DFT results

Task: estimate the r2SCAN-D4/SMD//B3LYP-D4 result for the aqueous cleavage of the P-O bond of [PH(O)2-OCH2CH3]⁻ by OH⁻ (with 3 extra explicit water molecules and 1 M etchant, via an associative route) (remark: this method missed its lab check; continuum solvation is poor at so high a charge).
Answer: free energy of the pre-reaction complex with respect to the isolated reactants at 25 °C 23.3 kJ mol⁻¹, ΔG(INT) vs. separated reactants (adduct, 25 °C) 113.6 kJ mol⁻¹ and Gibbs free energy change from the separated reactants to the product complex at 25 °C -24.6 kJ mol⁻¹

Task: estimate the DFT-LDA result for a 4-layer stack of WSe2 in AbA BcB CbC BcB stacking (sites lettered from the bottom, anions in capitals) (remark: not checked against measurements; the LDA lacks long-range dispersion).
Answer: layer-layer binding energy per vdW interface 13.11 meV/Å^2

Q: What does HSE06 ΔSCF on r2SCAN+rVV10 geometries give for a Mo atom (bonded to 2 O and 2 Cl, and to O of the surface) of intact adsorbed MoO2Cl2 on Si(100)-(2×1) with every dimer capped by one OH and one H, the OH groups aligned on one side of the row (surface coverage 0.85 nm⁻²) (remark: its lab check passed, but had no case like this; its calibration, in a metal, may not carry over; at best metastable, as a reacted form is lower; less sure, as electrons probably drifted into a level that the hole pulls down; functionals disagree widely; less sure for a transition metal in a compound)?
A: The Mo 3d5/2 core-electron binding energy (CEBE) from the adsorbate-free substrate's vacuum level on a scale anchored to one measured line is 236.79 eV.

Task: estimate the a collision-limit estimate on PBE0-D3(BJ) result for the gas-phase reaction [ZnMe(OtBu)]2 → 2 ZnMe(OtBu) (remark: not checked against measurements).
Answer: maximum possible log10 k∞ at 200 °C, k∞ in s⁻¹ 2.6, maximum possible log10 k∞ at 300 °C, k∞ in s⁻¹ 5.6 and maximum possible log10 k∞ at 400 °C, k∞ in s⁻¹ 7.7

Task: estimate the r2SCAN+rVV10 result for the reaction [C3H7O]* + MoCl5 → Cl* + [C3H7O]MoCl4 at a full inhibitor layer of isopropanol (bound by iPrOH + OH* → C3H7O* + H2O; 3.6 per nm²), less one molecule per cell, on amorphous Al<sub>2</sub>O<sub>3</sub> with 7.2×10¹⁴ OH/cm² (1.11 nm² periodic slab model) (remark: not checked against measurements; an unconfirmed saddle; one patch of a glass that a learned potential made; the slab has a lower form).
Answer: saddle-point energy relative to the isolated reactants -0.87 eV and activation energy E<sub>a</sub> referenced to the adsorbed state 0.14 eV

Q: What does transition-state theory on r2SCAN+rVV10 give for HfCl4 adsorbed on β-Si3N4(0001) with 6.0 OH and 6.0 NH per nm² (1.50 nm² cell) (remark: not checked against measurements; includes a surface proton's move; the slab has a lower form)?
A: The activation energy for molecular desorption from the Arrhenius equation at 250 °C is 1.40 eV, the log10 A (s⁻¹), molecular desorption, 250 °C is 17.3, the log10(k<sub>des</sub>/s⁻¹) for molecular desorption at 150 °C is 0.6, the log10(k<sub>des</sub>/s⁻¹) for molecular desorption at 250 °C is 3.8, the log10(k<sub>des</sub>/s⁻¹) for molecular desorption at 350 °C is 5.9 and the log10(k<sub>des</sub>/s⁻¹) for molecular desorption at 450 °C is 7.5.

Task: estimate the rev-vdW-DF2 result for the reaction MoO2F* → MoO2* + F* on Mo(110) precovered with 10.7 O per nm² (1.12 nm² cell) (remark: the layer has a lower arrangement that the search missed; the barrier may be too high, as the path starts above the reactants' lowest state; the surface itself rearranges; the layer rearranges into a higher form than its reference, and a lower one may exist).
Answer: length of the breaking Mo-F bond in the transition state 3.67 Å, TS imaginary mode frequency with a frozen slab (absolute value) 82 cm-1, net adsorbate charge at the transition state from Bader analysis -1.56 e and zero-point vibrational energy correction to the forward reaction barrier -0.01 eV

Task: estimate the PBEsol on r2SCAN+rVV10 geometries result for O on the N site at the 180° domain boundary on the (21-30) plane in wurtzite AlN (IDB* with kinks every 2½ cells, wall stepping by motion of these kinks, +2% biaxial strain perpendicular to the polar axis, charge state +1, one defect per 82 Å² of wall area) (remark: not checked against measurements).
Answer: domain-wall propagation barrier in the absence of the defect, at equal wall area 0.752 eV

Task: estimate the HSE06 + one-dimensional multiphonon theory result for the complex formed by an O vacancy and Al incorporated on the Ga sublattice (VO–AlGa) in InGaZnO<sub>4</sub> (P2/m) (ordered cations, at the O site with nearest neighbours 1 Ga + 3 In (d<sub>avg</sub> = 2.15 Å), spin moment 0 μB in the +2 charge state and 1 μB in the +1 charge state) (remark: one charge is never the lowest (negative U); the pair isn't bound at some charges; from an extrapolated curve; near or past the s-wave limit, so it only shows fast capture; such values missed their lab check badly, and real capture can be far faster).
Answer: electron capture cross-section σ<sub>n</sub> at room temperature via direct multiphonon emission, defect charge q = +2 before capture 8.9e-14 cm², electron capture cross-section σ<sub>n</sub> at 150 K via direct multiphonon emission, defect charge q = +2 before capture 1.4e-14 cm², electron capture cross-section σ<sub>n</sub> at 450 K via direct multiphonon emission, defect charge q = +2 before capture 1.8e-13 cm², electron trapping coefficient at room temperature via direct multiphonon emission, trap charge state +2 prior to capture 2.1e-06 cm³/s and apparent activation energy for thermally activated electron capture, from σ<sub>n</sub>(T) near 300 K, capture at charge +2 0.05 eV

Q: What does HSE06 on r2SCAN geometries give for ZnO (P63mc) with Sb on 2.08% of the Zn sites (8.8×10²⁰ cm⁻³) (periodic array of neutral dopants, at the undoped r2SCAN lattice, site symmetry 3m, no spin-orbit coupling) (remark: not checked against measurements; another form is close in energy, and other methods may prefer it; one dopant per cell can't show mixed charge states)?
A: The free electrons per dopant is 1.

Task: estimate the HSE06 on r2SCAN geometries result for an O atom (bonded to 2 In and 2 Zn; to 2 In and 3 Zn without the defect; 3.38 Å from the defect) at an O vacancy (charge +2; the missing O was bonded to 1 In and 3 Zn; nearest metals Zn at 2.0 Å, Zn at 2.2 Å, Zn at 2.5 Å, In at 2.6 Å and Zn at 3.4 Å) in amorphous indium zinc oxide with an atomic In:Zn ratio of 1:1 (remark: such values missed their lab check; a learned potential made the glass).
Answer: ¹⁷O quadrupolar coupling constant C_Q -2.03 MHz

Task: estimate the ωB97M-V without VV10//ωB97X-D3(BJ) result for gaseous ScH(OMe)2 (name: hydridodimethoxoscandium).
Answer: permanent dipole moment (PDM) 2.75 D

Q: What does r2SCAN+rVV10 give for the reaction MoOCl3* + H2 → MoHCl3(OH)* on AlN(0001), with NH2 on three in four of the top Al atoms and NH3 on the rest, carrying the product of N-H* + MoOCl4 → N-MoOCl3* + HCl (1.00 nm² cell) (remark: the polar slab has an unscreened field; the precursor's own reaction is doubtful; the reference surface relaxed to a lower form)?
A: The d<sub>TS</sub>(H–O) of the bond formed in the reaction is 1.11 Å, the d<sub>TS</sub>(Mo–H) of the bond formed in the reaction is 1.93 Å, the interatomic H–H distance at the TS for a bond that breaks is 1.24 Å and the lower bound on the magnitude of the imaginary vibrational frequency at the transition state is 1205 cm-1.

Q: What does DD-PBE0 on HSE06 geometries give for As on Si's site next to C on O's site in α-quartz SiO2 (P3221) (charge 0, spin 1/2, about C1 symmetry, nucleus: O with 1 Si at 1.61 Å and 1 As at 1.79 Å, 2.67 Å from the atom with the most spin)?
A: The isotropic hyperfine interaction with the oxygen-17 nucleus is -12.9 MHz, the uniaxial hyperfine constant b of the oxygen-17 nucleus (A∥ = a + 2b) is -2.98 MHz, the ¹⁷O quadrupole coupling constant is -6.34 MHz and the spin-up minus spin-down electron count in the atom's Voronoi cell is 0.016 electrons.

Task: estimate the harmonic transition-state theory on rev-vdW-DF2 result for the reaction CH3N(CH3)CH2CHN(CH3)CH3* → CH3N(CH3)CH2CN(CH3)CH3* + H* on Ni(111) (remark: this method missed its lab check on barriers).
Answer: base-10 logarithm of the forward reaction rate constant in s⁻¹ at 200 °C 9.4, base-10 logarithm of the forward reaction rate constant in s⁻¹ at 300 °C 10.1, base-10 logarithm of the forward reaction rate constant in s⁻¹ at 400 °C 10.6 and base-10 logarithm of the per-site reverse rate constant in s⁻¹ at 300 °C and unit coverages 6.6

Task: estimate the r2SCAN+rVV10 result for the reaction O-H* + Ru(EtCp)2 → O-Ru(EtCp)* + EtCpH (Ru(EtCp)2 = bis(ethylcyclopentadienyl)ruthenium) at a full inhibitor layer of ethanol (bound by EtOH + OH* → C2H5O* + H2O; 5.9 per nm²), less one molecule per cell, on amorphous HfO<sub>2</sub> with 6.7×10¹⁴ OH/cm² (1.19 nm² periodic slab model) (remark: an unconfirmed saddle; one patch of a glass that a learned potential made).
Answer: Bader atomic charge of the O atom taking part in the reaction, at the transition state -1.32 e, Bader atomic charge of the H atom taking part in the reaction, at the transition state 0.11 e, Bader atomic charge of the Ru atom taking part in the reaction, at the transition state 0.77 e and Bader atomic charge of the C atom taking part in the reaction, at the transition state -0.02 e

Task: estimate the r2SCAN+rVV10 result for tetrakis(dimethylamido)hafnium adsorbed on a full inhibitor layer of 3-hexyne (bound by hexyne → C6H9* + H*; 2.6 per nm²) on clean C54-TiSi<sub>2</sub>(001) surface (1.57 nm² periodic slab model) (remark: not checked against measurements; the slab has a lower form).
Answer: ΔE<sub>ads</sub> for the molecularly adsorbed state (negative = stable) -0.68 eV

Q: What does r2SCAN with HSE06 band edges give for interstitial As in alpha-Ga2O3 (R-3c) (remark: a lower state may be missing)?
A: The lowest stable charge state is 0.00 e.

Task: estimate the PBE0-D3(BJ)//ωB97X-D3(BJ) result for gaseous Ir(OH)3 (name: trihydroxoiridium) (remark: not checked against measurements).
Answer: vertical IP 8.80 eV, adiabatic ionization energy (AIE) 8.60 eV, vertical electron affinity 0.34 eV, adiabatic electron affinity 1.20 eV and first VDE of the corresponding monoanion 2.18 eV

Task: estimate the B2GP-PLYP-D3(BJ)//ωB97X-D3(BJ) result for the gas-phase dissociative electron attachment e⁻ + Ru(allyl)Br(CO) → Ru(allyl)Br⁻ + CO (remark: not checked against measurements).
Answer: reaction threshold energy from thermochemistry at 0 K 0.49 eV

Q: What does HSE06 on r2SCAN geometries give for an In atom (bonded to 5 O; 2.50 Å from the defect) at interstitial H (charge +1; as a hydroxyl; nearest metals In at 2.5 Å, In at 2.6 Å, In at 2.8 Å, Ga at 3.1 Å and In at 3.1 Å) in amorphous In-Ga-Zn-O (In:Ga:Zn = 4:1:1) (remark: such values missed their lab check, which had only other elements; a learned potential made the glass)?
A: The quadrupole coupling constant C_Q of ¹¹⁵In is 87 MHz.

Task: estimate the r2SCAN+rVV10 result for a single Ag atom adsorbed on Pt(111) (remark: this method missed its lab check on barriers; the program warned about an electronic state).
Answer: lowest hopping diffusion barrier 0.126 eV

Task: estimate the r2SCAN meta-GGA result for the O self-interstitial (O<sub>i</sub>) in monoclinic ZrO<sub>2</sub> (P2<sub>1</sub>/c) (q = +2).
Answer: Bader charge on a single O atom at 4.0 Å from the defect centre -1.34 e and Bader charge on a single O atom at 4.1 Å from the defect centre -1.34 e

Task: estimate the optB88-vdW//rev-vdW-DF2 result for the reaction Ir(EtCp)(cod)* → Ir(cyclo[CCH2CH2CHCHCH2CH2CH])(EtCp)* + H* on Ir(111) precovered with 0.6 (EtCp) per nm² (1.61 nm² cell, cod: 1,5-cyclooctadiene) (remark: the same calculation in rev-vdW-DF2 missed its lab check on clean surfaces' barriers; any barrier to entering the layer is left out).
Answer: transition-state level on the energy profile, with the gas-phase reactant as zero -0.83 eV